Computed values

Within optB88-vdW//rev-vdW-DF2, the reaction Ru(C2H5)Cp(CO)* → Ru(C2H5)(CO)* + (Cp)* on Ru(0001) (remark: the same calculation in rev-vdW-DF2 missed its lab check; DFT didn't follow the whole path) is found to have an activation barrier from the adsorbed reactant of 0.51 eV.
gaseous Ta(NtBu)(NMe2)3 (from the crystal with space group R-3, 2 formula units per primitive cell, hypothetical packing copied from the Nb analogue, an ordered model of a disordered crystal) was studied in rev-vdW-DF2, where its dipole moment equals 1.49 D, its lowest harmonic wavenumber equals 15 cm-1 and its mean Ta-N bond length equals 1.955 Å.
$\mathrm{Be_{Si}}$ in diamond cubic Si (Fd$\bar{3}$m) (charge -2, no free-carrier scattering, 1e20 defects/cm³) was studied in HSE06 (partly with r²SCAN force constants) + T-matrix and Boltzmann transport (remark: the same calculation in r2SCAN missed its lab check on dopants that give free carriers), where its mean phonon-defect scattering rate from the mass change alone (1 THz) equals 0.012 ns⁻¹, its mean phonon-defect scattering rate from the mass change alone (1.5 THz) equals 0.060 ns⁻¹, its mean phonon-defect scattering rate from the mass change alone (2 THz) equals 0.20 ns⁻¹, its mean phonon-defect scattering rate from the mass change alone (3 THz) equals 1.2 ns⁻¹, its mean phonon-defect scattering rate from the mass change alone (4 THz) equals 7.2 ns⁻¹ and its mean phonon-defect scattering rate from the mass change alone (6 THz) equals 30 ns⁻¹.
Within LC-ωPBE-D3(BJ)/SMD//B3LYP-D4, the aqueous cleavage of the Si-O bond of Si(OH)3-OC2H5 (a cluster model of deposited SiO2) by F⁻ (3 further explicit waters, etchant at 1 mol/L, associative path) (remark: this method missed its lab check) is found to have a Gibbs energy barrier at 25 °C (largest rise from the reactants or any minimum reached first) of 82.8 kJ/mol and a log10 of the Eyring rate per bond in s⁻¹ (25 °C, 1 mol/L of etchant) of -1.7.
Within r²SCAN+rVV10, the band of the O-H stretch of hydrogen-bonded OH bonded to Si (the higher in wavenumber of 2 such; one mode per cell) at the reacting site before the step O-SiHCl2* + H2O → O-SiHCl(OH)* + HCl (earlier: SiHCl3 binds at O-H and loses Cl as HCl) on amorphous SiO$_2$ surface carrying 4.1 × 10¹⁴ OH/cm² (1.5 nm² cell) (remark: one small patch, and a learned potential made the glass) is found to have a mean length of the stretching bonds of 0.975 Å, a Cartesian force constant between the bond's two atoms (along the bond) of 43.2 eV/Å² and a hydrogen-bond length from H to O of 1.86 Å.
Within ωB97M-V//ωB97X-D3(BJ), the gas-phase dissociative electron attachment e⁻ + iPr-fmd → (CH3)2CHNCH + NiPr⁻ (parent molecule: the neutral radical of the N,N'-diisopropylformamidinato ligand) (remark: not checked against measurements) is found to have a thermochemical threshold energy at 0 K of 3.40 eV.
a Pca2_1 ZrO$_2$ (111) slab in vacuum (3 cation layers) (polar axis c, with 4 × (O replaced by 2 F) on each face per 46 Å² cell) was studied in r²SCAN+rVV10 (remark: not checked against measurements; it may have no barrier to the lower form; only metastable; the k-mesh can miss a band edge), where its electron affinity (from the bulk band edge, polarization's positive face) equals 4.89 eV and its electron affinity (from the bulk band edge, polarization's negative face) equals 5.40 eV.
Within harmonic transition-state theory on RPBE//rev-vdW-DF2, dissociation of adsorbed CH$_3$CHCHC(CH$_3$)O into CH$_3$CCHC(CH$_3$)O* and H* on Al-terminated θ-CuAl$_2$(001) is found to have a log10 of the forward rate constant in s⁻¹ (200 °C) of 1.0, a log10 of the forward rate constant in s⁻¹ (300 °C) of 3.0, a log10 of the forward rate constant in s⁻¹ (400 °C) of 4.5, a log10 of the backward rate constant in s⁻¹ (300 °C, per site at unit coverages) of 4.3 and a log10 of the reaction probability per collision from the gas (300 °C) of -5.9.
Within HSE06 on r²SCAN geometries, a Ga atom (bonded to 4 O at 1.83 to 1.86 Å) (the lower in coupling of 2 such) in amorphous Ga-Zn oxide (Ga:Zn = 5:1) (defect-free, quenched sample 2) (remark: such values missed their lab check; a learned potential made the glass) is found to have a quadrupole coupling C_Q of ⁷¹Ga of 9.7 MHz.
Zn and Zr co-doped wurtzite AlN (8.33% and 8.33% of cation sites, respectively) (stress-free, one quasi-random Al40Zn4Zr4N48 cell, single domain) was studied in HSE06 hybrid DFT (remark: not checked against measurements), where its elastic constant C11 equals 359 GPa, its elastic constant C12 equals 144 GPa, its elastic constant C13 equals 117 GPa, its elastic constant C33 equals 318 GPa and its elastic constant C44 equals 106 GPa.
Within DFT (PBEsol), interstitial F ($\mathrm{F_{i}}$) diffusion in argutite (GeO$_2$) (path: the lowest for long-range travel along one line, charge +1) (remark: a rival form or path lies close; not checked against measurements) is found to have a lowest principal value of the saddle's elastic dipole less the ground state's orientation average (positive if it expands the crystal) of -13.3 eV, a middle principal value of the saddle's elastic dipole less the ground state's orientation average (positive if it expands the crystal) of -3.6 eV and a highest principal value of the saddle's elastic dipole less the ground state's orientation average (positive if it expands the crystal) of 9.0 eV.
Within B2GP-PLYP-D3(BJ)//ωB97X-D3(BJ), the dissociation of an isolated IrHF$_2$ molecule into IrF$_2$ and H⁻ upon capture of a free electron (remark: not checked against measurements) is found to have a thermochemical threshold energy at 0 K of 2.21 eV.
θ-TaN(0001) with a full layer of NH in the next N sites and adsorbed OH (coverage 1.12 per nm², intact) was studied in r²SCAN+rVV10 (remark: an idealized termination; at best metastable, as a reacted form is lower in r2SCAN+rVV10; a bond of the surface opens), where its deformation energy of the surface equals 3.04 eV, its deformation energy of the adsorbate equals 0.01 eV, its interaction energy of the deformed adsorbate and surface equals -5.14 eV, its nonlocal dispersion term of the adsorption energy equals -0.01 eV, its zero-point energy change on adsorption equals 0.13 eV and its highest harmonic wavenumber of the adsorbate equals 3805 cm-1.
Within r2SCAN meta-GGA, the $\mathrm{B_{Si}}$–$\mathrm{Va_{C}}$ center in 4H-SiC (4H polytype, charge -1, C1 symmetry, local vibrational mode: the 2nd highest of 2, mostly of atoms other than the defect's B, in a phonon gap) (remark: its lab check passed, but had no case like this) is found to have a harmonic wavenumber of 700 cm-1 and a harmonic wavenumber (¹⁰B in place of ¹¹B at the defect's B) of 702 cm-1.
the first intermediate in the aqueous cleavage of the Si-O bond of Si(OH)2-O in the ring Si(OH)2O(SiH2O)4 (a cluster model of SiO2) by H3PO4 (3 further explicit waters, etchant at 1 mol/L, associative path; at this point: adduct) was studied in ωB97M-V/SMD//B3LYP-D4, where its Si-O Wiberg bond order (bond to the leaving group) equals 0.58, its intrinsic atomic orbital charge on the central Si equals 1.87 e and its intrinsic atomic orbital charge on the leaving O equals -1.03 e.
Within r2SCAN meta-GGA, an O atom (bonded to 1 In, 1 Ga and 1 Zn; 3.46 Å from the defect) at an O vacancy (charge +2; the missing O was bonded to 1 In, 2 Ga and 1 Zn; nearest metals Zn at 2.3 Å, In at 2.6 Å, Ga at 2.8 Å, Ga at 2.9 Å and Ga at 3.1 Å) in amorphous oxide with a metal composition of In:Ga:Zn = 1:3:6 (remark: such values missed their lab check; a learned potential made the glass) is found to have a quadrupole coupling C_Q of ¹⁷O of 6.63 MHz and a field-gradient asymmetry η of 0.53.
Within scalar-relativistic MP2, the Sr + Zr system (two neutral atoms in free space) (lowest electronic state found, relative to the separate atoms) (remark: not checked against measurements) is found to have an interaction energy (1.8 Å apart) of 8.540 eV, an interaction energy (2 Å apart) of 3.545 eV and an interaction energy (2.2 Å apart) of 1.475 eV.
Within r2SCAN meta-GGA, an O atom (bonded to 1 In, 1 Ga and 1 Zn; 3.49 Å from the defect) at interstitial H (charge +1; as a hydroxyl; nearest metals Ga at 2.4 Å, Ga at 2.6 Å, Zn at 2.7 Å, Zn at 2.9 Å and In at 3.2 Å) in amorphous InGaZnO4 of low density (4.75 g/cm³) (remark: not checked against measurements; a learned potential made the glass; without the cell's charged background, about 0.2 eV higher per unit of positive charge; with the core hole its sign may differ) is found to have an initial-state O 1s binding-energy shift (relative to its element's mean in the defect-free film) of 0.47 eV and an initial-state O 1s binding-energy shift (relative to the same atom without the defect) of 0.13 eV.
Within ωB97M-V//r²SCAN+rVV10, the reaction OH* + HCOOH → O2CH* + H2O on amorphous Al2O3 with 7.2 OH per nm² (1.11 nm² cell) (remark: not checked against measurements; one patch of a glass that a learned potential made; other bonds change too; the slab has a lower form) is found to have a reaction energy (from the separated reactants to the separated products) of -0.17 eV and a desorption energy of the gaseous product of 1.12 eV.
Within HSE06 hybrid DFT, La on Hf's site in HfZrO4 (Pc) (polar orthorhombic phase, Hf and Zr in alternate (001) planes, charge 0, spin 1/2, about C1 symmetry, nucleus: Hf with 7 O at 2.02 to 2.23 Å, 2.2 Å from the atom with the most spin) (remark: a lower, rearranged state exists; the defect's images may have set the spin's place; the isotropic part lacks core polarization) is found to have an isotropic ¹⁷⁷Hf hyperfine coupling a of -23.0 MHz and an axial ¹⁷⁷Hf hyperfine coupling b (A∥ = a + 2b) of -0.79 MHz.
Within RPBE on rescaled rev-vdW-DF2 geometries, B substituting for one Si atom at a depth of 0.4 Å in Si-terminated NbSi$_2$(10$\bar{1}$2) (B relaxes off the site) (remark: the same calculation in rev-vdW-DF2 missed its lab check on pure metals) is found to have a substitution energy (B taken from gaseous BH3 minus 3/2 H2, Si returned to solid Si) of -0.06 eV and a segregation energy (from the like site 4.1 Å deep, negative if this site is favored) of -0.91 eV.
Within r²SCAN+rVV10, the reaction Mo(MeCp)(CO)2(NO) → O* + C8H7MoNO2* (Mo(MeCp)(CO)2(NO) = dicarbonyl(methylcyclopentadienyl)(nitrosyl)molybdenum) at a full inhibitor layer of acetic acid (bound by AcOH → C2H3O* + O* + ½ H2; 3.9 per nm²), less one molecule per cell, on clean Mo(110) (1.54 nm² cell) (remark: an unconfirmed saddle) is found to have a reacting N-O distance at the transition state of 1.61 Å, a reacting N-Mo distance at the transition state of 2.06 Å and a reacting O-Mo distance at the transition state of 2.04 Å.
Within CCSD(T)//ωB97X-D3(BJ), e + GeH$_2$(C2H3) → GeH$_2$⁻ + C$_2$H$_3$ (dissociative attachment, gas phase) (remark: not checked against measurements) is found to have a thermochemical threshold energy at 0 K of 1.49 eV.
Vanadium (V, which isn't a vacancy) on B's site in h-BN (P63/mmc) was studied in HSE06 hybrid DFT, where its distance from the V atom to its nearest neighbour, N (charge +2) equals 1.72 Å, its displacement of the V atom from the lattice site (charge +2) equals 0.88 Å, its distance from the V atom to its nearest neighbour, N (charge +1) equals 1.78 Å, its displacement of the V atom from the lattice site (charge +1) equals 1.01 Å, its distance from the V atom to its nearest neighbour, N (charge 0) equals 1.85 Å and its displacement of the V atom from the lattice site (charge 0) equals 1.12 Å.
Within HSE06 hybrid DFT, indium-doped wurtzite AlN (41.7% of cation sites) (stress-free, one quasi-random Al28In20N48 cell) is found to have a longitudinal sound speed along c at open circuit of 8.05 km/s.
the gas-phase reaction SiH3(NSi2H6) + HF → SiH3F + disilazane (NSi2H6: disilylamido) was studied in transition-state theory on CCSD(T)//PBE0-D3(BJ) (remark: not checked against measurements; the barrier from the reactants' complex may be much higher), where its log10 of the rate per molecule in s⁻¹ under 100 Pa of the co-reactant (200 °C) equals -4.9, its log10 of the rate per molecule in s⁻¹ under 100 Pa of the co-reactant (300 °C) equals -3.5 and its log10 of the rate per molecule in s⁻¹ under 100 Pa of the co-reactant (400 °C) equals -2.5.
The etch step (*Si)SiCl3 + HCl(g) → *SiH + SiCl4(g) (HCl breaking the last Si-Si back bond; once the site has reacted with 2 Cl2) on Si$_{0.5}$Ge$_{0.5}$(100) (2×1) reconstruction with one Cl on each atom of the dimers (1.22 nm² cell) was studied in HSE06-D3(BJ)//r²SCAN+rVV10 (remark: not checked against measurements; includes the strain of a crowded layer; one random arrangement of the alloy; other bonds change too), where its reaction energy (from the separated reactants to the separated products) equals -2.53 eV, its reaction energy (from the separated reactants to the adsorbed products, before desorption) equals -2.90 eV and its desorption energy of the gaseous product equals 0.38 eV.
Within r²SCAN+rVV10, polar orthorhombic (Pca21) Hf0.5Zr0.5O2 with Al on 6.25% of the cation sites, Ge on 3.12% of the cation sites and compensating vacancies on 1.56% of the O sites (stress-free, one quasi-random Zr15Hf14Al2GeO63 cell, single domain, axis 1 the long one and 3 along the polarization as counted from fluorite) (remark: not checked against measurements) is found to have an elastic constant C44 of 73 GPa, an elastic constant C55 of 43 GPa and an elastic constant C66 of 94 GPa.
An In atom (bonded to 4 O; to 5 O without the defect; 3.60 Å from the defect) at an O vacancy holding two H (charge +2; as one H on metal and a hydroxyl; the missing O was bonded to 2 Ga and 1 Zn; nearest metals Ga at 1.7 Å, Zn at 1.9 Å, Ga at 2.5 Å, Ga at 3.1 Å and In at 3.5 Å) in amorphous oxide with a metal composition of In:Ga:Zn = 1:3:2 was studied in r2SCAN meta-GGA (remark: not checked against measurements; a learned potential made the glass; without the cell's charged background, about 0.2 eV higher per unit of positive charge; with the core hole its sign may differ), where its initial-state In 1s binding-energy shift (relative to its element's mean in the defect-free film) equals 0.01 eV and its initial-state In 1s binding-energy shift (relative to the same atom without the defect) equals 0.58 eV.
Within r²SCAN+rVV10, the reaction Zn* + 2 Cl* + CO(g) → Zn vacancy + ZnCl2(CO)(g) at a top Zn atom (originally bonded to 4 Cl) on delta-ZnCl$_2$ (100) (1.82 nm² cell) (remark: not checked against measurements) is found to have an overall reaction energy per atom removed of 2.36 eV.
A Ga atom (with a share of the trapped electrons; neighbours O at 1.88, 1.92 and 1.99 Å; nearest metal Zn at 2.55 Å; 1.58 Å from the defect) at an O vacancy holding one H (charge -1; as H on metal; the missing O was bonded to 1 Ga and 2 Zn; nearest metals Zn at 1.6 Å, Ga at 1.6 Å, Zn at 2.2 Å, Zn at 2.6 Å and In at 3.3 Å) in amorphous oxide with a metal composition of In:Ga:Zn = 2:1:1 was studied in LAK ΔSCF on r²SCAN geometries (remark: not checked against measurements; a learned potential made the glass; the structure isn't a minimum in HSE06; it may ionize in a larger cell; metals trap two of the electrons, and in HSE06 such forms are almost never as stable as charge +1; without the cell's charged background, about 0.2 eV higher per unit of positive charge), where its core-level Ga 2p binding-energy shift (relative to its element's mean in the defect-free film) equals -0.76 eV.
Within r²SCAN+rVV10, Mo(CO)6 adsorbed on a full inhibitor layer of iodoethane (bound by EtI → C2H4* + I* + ½ H2; 2.7 per nm²), less one molecule per cell, on clean W(110) (1.48 nm² cell) (remark: not checked against measurements; the reference layer relaxed to a lower form) is found to have a molecular adsorption energy (negative if bound) of -0.65 eV.